{"formula": "substitutional Mg on one Al site 4.7 Å below the Al-terminated θ-CuAl2(001) surface", "xc": "rev-vdW-DF2", "remark": "this method missed its lab check on pure metals", "substitution energy (Mg taken from solid Mg, Al returned to solid Al) [eV]": 0.04}
{"formula": "SrCu2Ga", "sg": "R-3m, #166", "case": "r2SCAN-optimized geometry", "xc": "LAK", "mean Fermi velocity [×10⁵ m/s]": 8.54}
{"formula": "Sb-doped Cu Σ5 (310)[001] symmetric tilt grain boundary (fcc)", "case": "site of lowest segregation energy, one solute atom per 0.81 nm²", "xc": "DFT (r2SCAN)", "shortest Sb-Cu distance from the solute [Å]": 2.67, "Bader charge of the Sb solute [e]": 0.13, "Voronoi volume of the Sb solute [Å³]": 15.3}
{"formula": "prereaction complex for gas-phase formation of Mo(NH2NH)Cl4 and HCl from MoCl5 and N2H4 by protonolysis", "case": "doublet state", "xc": "ωB97X-D3(BJ)", "Mo-Cl distance (bond that the reaction breaks) [Å]": 2.29, "Mo-Cl Mayer bond order (bond that the reaction breaks)": 1.07, "H-N distance (bond that the reaction breaks) [Å]": 1.02, "H-N Mayer bond order (bond that the reaction breaks)": 0.98, "Mo-N distance (bond that the reaction forms) [Å]": 2.30, "Mo-N Mayer bond order (bond that the reaction forms)": 0.56}
{"formula": "TiF4* + AlCl3* → AlCl3F* + TiF3* step on the (110) surface of Al3Ti with Al termination", "xc": "optB88-vdW//rev-vdW-DF2", "remark": "this method puts whole depositions too far uphill", "reaction energy (each species adsorbed separately) [eV]": 0.88}
{"formula": "rutile IrO2", "case": "r2SCAN-optimized geometry", "xc": "LAK", "ballistic conductance per area (across the (001) plane) [×10¹⁵ S/m²]": 0.514, "ballistic conductance per area (across the (100) plane) [×10¹⁵ S/m²]": 0.687, "ballistic conductance per area (across the (110) plane) [×10¹⁵ S/m²]": 0.650, "ballistic conductance per area (across the (101) plane) [×10¹⁵ S/m²]": 0.574, "ballistic conductance per area (across the (111) plane) [×10¹⁵ S/m²]": 0.605}
{"formula": "amorphous gallium-zinc oxide (1:1 Ga:Zn)", "case": "Zn atom (neighbours O at 1.97, 2.00, 2.04, 2.11 and 2.24 Å; nearest metal Ga at 2.86 Å), undefected host, quenched structure no. 2", "xc": "HSE06 ΔSCF on r²SCAN geometries", "remark": "not checked against measurements; a learned potential made the glass", "core-level Zn 2p binding-energy shift (relative to its element's mean in the defect-free film) [eV]": -0.53}
{"formula": "α-cristobalite SiO2(101) with 4.9 Q3 silanols per nm²", "case": "etch step (*NH)(*O)2SiF + HF(g) + HF(g) → (*O)2SiF2···*NH2 + HF(g) (HF adding across the Si-N back bond, with a second HF as the proton's relay; NH in place of one of the site's O neighbours), surface area of 1.63 nm² per cell", "xc": "transition-state theory on HSE06-D3(BJ)//r²SCAN+rVV10", "remark": "r2SCAN+rVV10 missed its lab check on barriers; the products lie above the transition state", "log10 of the rate constant of crossing the barrier in s⁻¹ (from the adsorbed state, 25 °C)": 1.5, "log10 of the rate constant of crossing the barrier in s⁻¹ (from the adsorbed state, 250 °C)": 5.9, "log10 of the rate constant of crossing the barrier in s⁻¹ (from the adsorbed state, 600 °C)": 8.2}
{"formula": "low-density amorphous InGaZnO4 (5.53 g/cm³)", "case": "O atom (bonded to 1 In, 1 Ga and 1 Zn; 3.77 Å from the defect) at an O vacancy holding one H (charge -1; as H on metal; the missing O was bonded to 2 In, 1 Ga and 1 Zn; nearest metals Zn at 1.9 Å, Ga at 2.0 Å, In at 2.6 Å, In at 2.8 Å and Ga at 3.2 Å)", "xc": "DFT (r2SCAN)", "remark": "such values missed their lab check; a learned potential made the glass; metals trap two of the electrons, and in HSE06 such forms are almost never as stable as charge +1", "quadrupole coupling C_Q of ¹⁷O [MHz]": 5.66, "field-gradient asymmetry η": 0.51}
{"formula": "the gas-phase reaction SiF4(PH3) → SiF4 + PH3", "xc": "CCSD(T)//PBE0-D3(BJ)", "remark": "not checked against measurements; a ligand is only loosely held", "bond dissociation enthalpy at 298 K [kJ/mol]": 2.1}
{"formula": "Fe adatom on a free-standing 1H-NbS2 monolayer with a V_S2 column vacancy (top and bottom S of the same column missing)", "xc": "r²SCAN+rVV10 on rev-vdW-DF2 geometries", "remark": "this method missed its lab check; noisy, as this method makes the sheet falsely magnetic", "binding energy (at its deepest site, against the free atom, positive if bound) [eV]": 3.87, "energy relative to the free atom (at the transition state for passing through) [eV]": -2.33, "energy relative to an adatom on the pristine sheet (at its deepest site) [eV]": 0.44, "energy relative to an adatom on the pristine sheet (at the transition state for passing through) [eV]": 1.98}
{"formula": "cubic Sc2O3", "case": "point defect C_{O}", "xc": "r²SCAN with HSE06 band edges", "zero phonon line (hole capture at charge +1) [eV]": 2.87, "relaxation energy (hole capture at charge +1) [eV]": 0.99, "mean phonon energy (hole capture at charge +1) [meV]": 79, "lower bound on the Huang Rhys factor (hole capture at charge +1)": 12.5, "classical barrier to nonradiative capture (hole capture at charge +1) [eV]": 0.89, "emission width at 300 K (hole capture at charge +1) [eV]": 0.69}
{"formula": "gaseous Ta(NtBu)Cl⁺", "case": "doublet, cation of: (tert-butylimido)chlorotantalum", "xc": "ωB97X-D3(BJ)", "zero-point energy [eV]": 3.504}
{"formula": "amorphous HfO2 surface with an F coverage of 6.7 nm⁻²", "case": "reaction Hf* + 4 F* + 3 SiCl4(g) → Hf vacancy + HfFCl3(g) + 3 SiFCl3(g) at a top Hf atom (originally bonded to 5 F and 1 O), surface area of 1.19 nm² per cell", "xc": "r²SCAN+rVV10", "remark": "this method missed its lab check on which materials etch; one patch of a glass that a learned potential made; the surface is metastable, as it has a lower form", "overall reaction energy per atom removed [eV]": 3.25}
{"formula": "the gas-phase dissociation AuBr3 → AuBr2 + Br", "xc": "PBE0-D3(BJ)//ωB97X-D3(BJ)", "remark": "not checked against measurements; includes a large, rough spin-orbit shift", "bond dissociation energy at 0 K [eV]": 0.89}
{"formula": "reaction of the silicon oxynitride model cluster SiF3-OSi(NH2)3 with HF and H3O⁺ in water to break the Si–O bond", "case": "3 additional explicit water molecules, 1 M preassociated etchant, associative pathway", "xc": "PBE0-D3(BJ)/SMD//B3LYP-D4", "remark": "this method missed its lab check", "Gibbs energy of the fourth transition state relative to the separated reactants (Si-O breaks and H transfer, 25 °C) [kJ/mol]": -25.5, "Gibbs energy of the product complex relative to the separated reactants (25 °C) [kJ/mol]": -55.7}